PBEsol run on rock-salt InTe, neutral O_i defect, 32-atom cell finished: mean density of states in a window of roughly ±0.4 eV centred on E_F = 0.411 states/eV per atom